First-principles data

- amorphous SiO2 after drying, with 1.4 free OH/nm² and exposed, strained Si centers, Si atom (in SiH3; bonded to 3 H, and to O of the surface) of reacted SiH4 (split into SiH3 (on O) and H (on Si)), coverage 0.69 per nm²: PBEsol ΔSCF on r²SCAN+rVV10 geometries (remark: not checked against measurements; one small patch, and a learned potential made the glass; the surface is metastable, as it has a lower form; other products may be lower) core-level Si 2p3/2 binding-energy shift (relative to Si bonded to 4 H in gaseous SiH4) 0.51 eV
- bare AlN(10-10), Si atom (bonded to 3 C and N) of intact adsorbed SiMe3(NMe2), coverage 1.08 per nm²: HSE06 ΔSCF on r²SCAN+rVV10 geometries (remark: not checked against measurements; at best metastable, as a reacted form is lower) core-level Si 2p3/2 binding-energy shift (relative to Si bonded to N and 3 C in gaseous SiMe3(NMe2)) 0.29 eV
- bare Rh(111), Si atom (in C6H18N3Si; bonded to 3 N, and to 2 Rh of the surface) of reacted SiH(NMe2)3 (split into C6H18N3Si (on Rh) and H (on Rh)), coverage 1.01 per nm²: RPBE ΔSCF on r²SCAN+rVV10 geometries (remark: not checked against measurements; other products may be lower) core-level Si 2p3/2 binding-energy shift (relative to Si bonded to H and 3 N in gaseous SiH(NMe2)3, after adding the adsorbate-free surface's work function) -0.33 eV
- β-Si3N4(0001) with 6.0 NH2 and 6.0 NH per nm², Si atom (in C5H13O2Si; bonded to 2 O and C, and to N of the surface) of the adsorbed product of the step N-H* + Si(nPr)(OMe)3 → N-Si(nPr)(OMe)2* + MeOH, coverage 0.67 per nm²: HSE06 ΔSCF on r²SCAN+rVV10 geometries (remark: not checked against measurements; the product may have lower forms) core-level Si 2p3/2 binding-energy shift (relative to Si bonded to 3 O and C in gaseous Si(nPr)(OMe)3) -1.56 eV